Simulation summary

Within r²SCAN, a boron dopant on an aluminum site (B_{Al}) in zinc-blende AlP in F-43m (neutral) is found to have a B displacement from the ideal lattice site of 0.00 Å.

Ni(Me-amd)2 adsorbed on Ni(111) (Me-amd: N,N'-dimethylacetamidinate) was studied in detailed balance with unit sticking on r2SCAN+rVV10//rev-vdW-DF2 (remark: the same calculation in rev-vdW-DF2 missed its lab check on binding energies), where its log10 of the desorption rate constant in s⁻¹ at 200 °C equals -15.9, its log10 of the desorption rate constant in s⁻¹ at 300 °C equals -8.9 and its log10 of the desorption rate constant in s⁻¹ at 400 °C equals -4.0.

Within ωB97X-D3(BJ), gaseous IrF3 (name: iridium trifluoride) is found to have a min. Ir-F distance (centre to ligand) of 1.839 Å, a longest center-to-ligand Ir–F distance of 1.852 Å, a smallest angle between two Ir–F bonds at the same Ir atom of 98 deg and a max. bond angle F-Ir-F of 164 deg.

the reactant complex of the gas-phase oxidative addition Ru(cymene) + NH3 → RuH(cymene)(NH2) (triplet; cymene: p-cymene) was studied in r2SCAN-D4//ωB97X-D3(BJ) (ωB97X-V for some structures) (remark: not checked against measurements), where its relative enthalpy ΔH at 298 K (isolated reactants taken as zero) equals -109.5 kJ mol⁻¹.

Hydrogen at an interstitial site (H_{i}) in AlTi2N in P63/mmc (another low site, H next to 3 Al and 2 Ti, 1.72 Å from the nearest ideal Al site) was studied in r²SCAN, where its d_min(H-Al) equals 1.93 Å and its d_min(H-Ti) equals 2.16 Å.

silver at the coincidence-lattice interface of copper (111) with the tantalum-terminated (0001) face of WC-type TaN (substituting on the most open Cu site, one solute atom per 0.66 nm², matched at 4:3 surface cells, rotated by 30°, TaN strained by -0.6% and -0.6%) was studied in r²SCAN (remark: not checked against measurements; an idealized interface, with no sites tried inside the TaN), where its energy of the segregated solute minus that of the solute on a substitutional site in bulk Cu equals 0.10 eV.

an extra Ru atom in amorphous Si3N4 (charge 0, mean over cells' lowest sites) was studied in HSE06 on r2SCAN geometries (remark: not checked against measurements; a learned potential made the glass; the guest binds to a flaw of the glass in some cells), where its E_sol (ref. free Ru atom) equals -3.51 eV.

Within transition-state theory on r2SCAN+rVV10, the etch step HBr(g) → Br (on 3 Au) + H (on 1 Au) (HBr breaking its H-Br bond) on adsorbate-free Au(111) (1.16 nm² cell) (remark: not checked against measurements) is found to have a log10 of the rate of passing over the activation barrier in s⁻¹ per available site, gas reactant at 1 Torr, 250 °C of 4.1, a log10 of the rate of passing over the activation barrier in s⁻¹ per available site, gas reactant at 1 Torr, 600 °C of 3.7, a log10 k_ads→TS (s⁻¹) at 25 °C, adsorbed state as reactant of 9.1, a log10 k_ads→TS (s⁻¹) at 250 °C, adsorbed state as reactant of 10.4 and a log10 k_ads→TS (s⁻¹) at 600 °C, adsorbed state as reactant of 11.1.

Within r2SCAN on r2SCAN+rVV10 geometries, an O atom (in C2H5O; bonded to C, and to Al of the surface) of reacted EtOH (split into C2H5O (on Al) and H (on N)) on pristine AlN(10-10) (coverage 1.08 per nm²) (remark: other products may be lower) is found to have a Bader charge on O in the ground state of -1.41 e, a q_Bader(O) with the core hole (hole charge included) of -0.78 e and a gain in QTAIM electron population of the adsorbate due to the core hole (exaggerates the charge transfer) of 0.16.

Within harmonic transition-state theory on RPBE//rev-vdW-DF2, the reaction Rh(cyclo[CCHCHCHCH])(cod)* → Rh(cod)* + cyclo[CCHCHCHCH]* on Rh(211) (cod: 1,5-cyclooctadiene) (remark: no saddle, and the path may rise further) is found to have a log10 of the forward rate coefficient in s⁻¹ at 200 °C of 7.8, a log10 of the forward rate coefficient in s⁻¹ at 300 °C of 8.7, a log10 of the forward rate coefficient in s⁻¹ at 400 °C of 9.4 and a log10 of the reverse reaction rate per site in s⁻¹ at unit coverages and 300 °C of 4.7.

Within ωB97M-V//ωB97X-D3(BJ), gaseous PtF (name: platinum monofluoride) is found to have a contribution of platinum 5d atomic orbitals to the molecular orbital that loses an electron on vertical ionization of 76 %, a contribution of fluorine 2p atomic orbitals to the molecular orbital that loses an electron on vertical ionization of 23 % and an RMS radius of the orbital vacated by vertical ionization of 1.2 Å.

Within r²SCAN, a Mo atom (bonded to 10 Mo at 2.58 to 3.21 Å and 2 Hf at 3.18 to 3.65 Å; 2.0 Å from the defect's centre; in the electrode's outer plane) at an O vacancy (1.9 Å into the monoclinic HfO2(010) from the electrode's outer plane) in a stack of monoclinic HfO2(010) between Mo(110) electrodes with 5.6 more O per nm² (remark: one small model of the interface) is found to have a Bader charge on Mo in the ground state of -0.25 e.

Within r2SCAN+rVV10//rev-vdW-DF2, MoO2I2 adsorbed on the Mo(111) surface (remark: the same calculation in rev-vdW-DF2 missed its lab check on binding energies; a bond is so stretched that an adsorbate may be little more than its pieces; some starts fell apart, so it may be short-lived) is found to have a Gibbs adsorption energy within the harmonic approximation at 200 °C and 10 Pa of -6.57 eV, a Gibbs adsorption energy within the harmonic approximation at 300 °C and 10 Pa of -6.27 eV and a Gibbs adsorption energy within the harmonic approximation at 400 °C and 10 Pa of -5.98 eV.

The ligand transfer O* + NbF5 → O-NbF4* + F*, which hands F to a top Cu atom (originally bonded to 1 O) on bare Cu2O(111) (1.24 nm² cell) was studied in rev-vdW-DF2//r2SCAN+rVV10 (remark: not checked against measurements; a higher saddle may lie on the way; a lower path may exist; a spin crossing wasn't calculated; much of the barrier may be the way back from a partly reacted state), where its ETS − E_separated reactants equals -0.70 eV and its backward reaction barrier equals 0.02 eV.

Within ωB97M-V with measured sublimation enthalpies, the reaction Ru(acac)2(CO)2(g) + 3 HCHO(g) → Ru(s) + 3 C2H2(g) + 9 CO(g) + 7 H2(g) (acac: acetylacetonate) (remark: this method missed its lab check) is found to have a ΔrH(298 K) of 11.86 eV.

Within GGA-PBEsol, the A-type step on the (111) surface of Ir in Fm-3m (unreconstructed, one layer high) (remark: not checked against measurements; not resolved from the numerical error) is found to have a step-step repulsion strength A (energy per length A/w² at step spacing w) of 262 meV Å.

Within r2SCAN+rVV10, 3L MoS2 (AbA/BcB/CbC) (sites lettered from the bottom, anions in capitals) (remark: not checked against measurements) is found to have an energy of the valence band top at the Gamma point measured from the vacuum level above of -5.606 eV, a VBM weight on layer 1 from the bottom of 19 %, a VBM weight on layer 2 from the bottom of 59 %, a VBM weight on layer 3 from the bottom of 21 %, a conduction band edge at K with respect to the vacuum level above the slab of -4.438 eV and a CBM weight on layer 1 from the bottom of 100 %.

the seventh transition state in the aqueous cleavage of the Si-N bond of Si(NH2)3-NHSi(OH)3 (a cluster model of silicon nitride) by water (helped by H3PO4) (3 further explicit waters, etchant at 1 mol/L, associative path; at this point: H transfer) was studied in ωB97M-V/SMD//B3LYP-D4, where its Wiberg bond index of the Si–N bond to the leaving group equals 0.79, its net atomic charge of the silicon centre from intrinsic atomic orbitals equals 1.76 e and its net atomic charge of the leaving N from IAO population analysis equals -1.20 e.

Within rev-vdW-DF2//r2SCAN+rVV10, the reaction [C5H7O2]* + RuO4 → [C5H7O2]O2RuO2* at a full inhibitor layer of acetylacetone (enol) (bound by Hacac + NH2* → C5H7O2* + NH3; 3.4 per nm²), less one molecule per cell, on amorphous Si3N4 with 4.3 NH2 and 4.3 NH per nm² (1.16 nm² cell) (remark: not checked against measurements; its edge-sharing tetrahedra may be unusually reactive; one patch of a glass that a learned potential made; the slab has a lower form) is found to have an adsorbed-product state energy with respect to the isolated reactants of -1.42 eV.

Within PW6B95-D3(BJ)//ωB97X-D3(BJ), the gas-phase reaction HfCl4 + SiF(OH)(OSiH3)2 → Hf(OSiF(OSiH3)2)Cl3 + HCl (second reactant: a molecular model of a silanol beside a fluoride; surface modeled: silica) (remark: not checked against measurements; the saddle lies below the separated products; another of the model's groups binds in the highest saddle, which may lie too low) is found to have an activation enthalpy at 298 K relative to the separated reactants on the singlet surface of -16.4 kJ mol⁻¹.

an O vacancy with added 2 F near the interface of amorphous Al2O3 on amorphous InGaZnO4 (1.6 Å into the amorphous InGaZnO4 from interface 2) was studied in HISS (remark: one site in one model; not checked against measurements), where its −ΔE for the capture of 2 free F atoms, with q = 0 before and after capture equals 8.94 eV and its Eb relative to 2 free F atoms (positive if bound), EF at the CBM of a-InGaZnO4 equals 8.94 eV.

Within r2SCAN+rVV10, the band of the bend of SiH bonded to two Ge and Si (2 modes per cell) at the reacting site after the step GeH4(g) → GeH3* + H* (at the two atoms of one dimer (bare Si and bare Si)) on clean Si0.5Ge0.5(001)-2×1 (2.5 nm² cell) (remark: not checked against measurements; this method's intensities are noisy on Si and Ge, and weak ones by twofold or more; the product may have lower forms) is found to have an IIR per cell (E ⊥ surface) of 0.5 km/mol.

Within r2SCAN ΔSCF on r2SCAN+rVV10 geometries, a Si atom (in C3H9O3Si; bonded to 3 O, and to O of the surface) of the adsorbed product of the step O-H* + SiPh(OMe)3 → O-Si(OMe)3* + C6H6 on α-cristobalite SiO2(101) slab with single (Q3) silanols at a coverage of 4.9 nm⁻² (coverage 0.61 per nm²) (remark: its lab check passed, but had no case like this; the product may have lower forms) is found to have a Si 2p3/2 binding energy (referenced to the vacuum level of the adsorbate-free surface, calibrated to one measured line) of 108.48 eV, a ΔBE(Si 2p3/2) vs. the substrate peak of -0.16 eV, an initial-state contribution to the Si 2p3/2 core-level shift relative to the substrate peak of -0.25 eV and a core-hole screening contribution to the Si 2p3/2 BE shift relative to the substrate signal of 0.09 eV.

Within LAK on r2SCAN geometries, an In atom (neighbours O at 2.14, 2.14, 2.19, 2.19, 2.20 and 2.31 Å; nearest metal Zn at 3.03 Å; 4.34 Å from the defect) at an O vacancy (charge +1; the missing O was bonded to 3 In; nearest metals In at 1.8 Å, In at 2.3 Å, In at 3.4 Å, In at 3.6 Å and In at 3.7 Å) in In-Zn-O in the amorphous phase (In:Zn at. ratio 2:1) (remark: a learned potential made the glass; it may ionize in a larger cell; this form is never the stable one in HSE06) is found to have a spin-up minus spin-down s-electron count in the atomic PAW sphere of 0.003 electrons, an α minus β p-electron population in the atom's PAW sphere of 0.002 electrons and a l = 2 spin population in the atom's PAW augmentation sphere of 0.001 electrons.